{"compound": "Co2TlCs3Br8", "space_group": "P-3m1", "method": "r2SCAN+U+rVV10 shifted to the HSE06 gap", "refractive index at long wavelengths": 1.79, "electronic permittivity": 3.19, "refractive index at 589 nm": 1.83, "birefringence at long wavelengths": 0.058, "birefringence at 589 nm": 0.065, "Abbe number": 22}